Calculated properties

Crystal  System  Theory  Remark  Result
OH-terminated amorphous SiO2 (4.1 OH nm⁻²)  reaction O-[C5H15N2Si]* + HfCl4 → O-HfCl3* + [C5H15N2Si]Cl at a full inhibitor layer of tris(dimethylamino)(methyl)silane (bound by SiMe(NMe2)3 + H* → SiC5H15N2* + C2H7N; 1.4 per nm²), in-plane cell area 1.45 nm²  HSE06-D3(BJ)//r2SCAN+rVV10  not checked against measurements; an unconfirmed saddle; one patch of a glass that a learned potential made; other bonds change too; the slab has a lower form  saddle-point energy relative to the isolated reactants 0.69 eV; Ea from the adsorbed state 1.57 eV
bare (110) face of tungsten  reaction CoCp(CO)2 → C7H4CoO2* + H* (by C-H scission; CoCp(CO)2 = dicarbonyl(cyclopentadienyl)cobalt), in-plane cell area 1.13 nm²  optB88-vdW//r2SCAN+rVV10  r2SCAN+rVV10 missed its lab check on barriers  saddle-point energy relative to the isolated reactants -3.23 eV
OH-terminated amorphous Al2O3 (7.2 OH nm⁻²)  reaction MoCl5 → MoCl4* + Cl* at a full inhibitor layer of trichloro(propyl)silane (bound by Si(nPr)Cl3 + H* → SiC3H7Cl2* + HCl; 2.7 per nm²), less one molecule per cell,, in-plane cell area 1.11 nm²  optB88-vdW//r2SCAN+rVV10  not checked against measurements; one patch of a glass that a learned potential made; the slab has a lower form  saddle-point energy relative to the isolated reactants -0.25 eV; Ea from the adsorbed state 1.19 eV; transition-state energy difference between the inhibited and uninhibited surfaces (inhibited − uninhibited, each at its best site) 1.33 eV; energy change of reaction from isolated reactants to adsorbed products -0.73 eV
a-Si3N4 slab terminated by NH2 (4.3 nm⁻²) and NH (4.3 nm⁻²)  reaction N-H* + HfCpCl3 → N-Hf(C5H5)Cl2* + HCl (HfCpCl3 = trichloro(cyclopentadienyl)hafnium) at a full inhibitor layer of acetylacetone (enol) (bound by Hacac + NH2* → C5H7O2* + NH3; 3.4 per nm²), less one molecule per cell,, in-plane cell area 1.16 nm²  optB88-vdW//r2SCAN+rVV10  not checked against measurements; from a constrained structure, not a true saddle; its edge-sharing tetrahedra may be unusually reactive; one patch of a glass that a learned potential made; the slab has a lower form  saddle-point energy relative to the isolated reactants 1.11 eV; Ea from the adsorbed state 2.24 eV; transition-state energy difference between the inhibited and uninhibited surfaces (inhibited − uninhibited, each at its best site) 1.76 eV
bare (0001) face of ruthenium  reaction RuO4 → RuO3* + O* at a full inhibitor layer of pivalic acid (bound by tBuCOOH → C5H9O2* + ½ H2; 3.8 per nm²), in-plane cell area 1.57 nm²  r2SCAN+rVV10  not checked against measurements; from a constrained structure, not a true saddle; the inhibitors move aside, over an unknown barrier  saddle-point energy relative to the isolated reactants -4.75 eV; Ea from the adsorbed state 0.04 eV; transition-state energy difference between the inhibited and uninhibited surfaces (inhibited − uninhibited, each at its best site) 0.51 eV